First-principles data

Formula & Space group & System & Functional & Ionization potential [eV] \\
\hline
(100)-oriented tetragonal zircon BiVO4 surface & I41/amd, #141 & - & DFT (r2SCAN) & 7.67 \\
MnAlNbO5 & P-1 & (100) surface & r2SCAN+U & 6.40 \\